r²SCAN gives AgAu₆Ga (P4/mmm) an imaginary part of the dielectric constant due to interband transitions at 3 eV of 9.4 and an imaginary part of the dielectric constant due to interband transitions at 5 eV of 5.1.
r²SCAN predicts that Sc₃RhInAl₂Ge₂ (Amm2) has an imaginary part of the dielectric constant due to interband transitions at 0.5 eV of 18, an imaginary part of the dielectric constant due to interband transitions at 0.75 eV of 10, an imaginary part of the dielectric constant due to interband transitions at 1 eV of 19, an imaginary part of the dielectric constant due to interband transitions at 1.25 eV of 21, an imaginary part of the dielectric constant due to interband transitions at 1.5 eV of 21 and an imaginary part of the dielectric constant due to interband transitions at 2 eV of 19.
r²SCAN predicts that Sr2Ir3Al9 (Cmcm) has an imaginary part of the dielectric constant due to interband transitions at 3 eV of 18 and an imaginary part of the dielectric constant due to interband transitions at 5 eV of 8.9.
r²SCAN gives LaInGe (Cmcm) an imaginary part of the dielectric constant due to interband transitions at 0.5 eV of 38, an imaginary part of the dielectric constant due to interband transitions at 0.75 eV of 20, an imaginary part of the dielectric constant due to interband transitions at 1 eV of 18, an imaginary part of the dielectric constant due to interband transitions at 1.25 eV of 17, an imaginary part of the dielectric constant due to interband transitions at 1.5 eV of 22 and an imaginary part of the dielectric constant due to interband transitions at 2 eV of 20.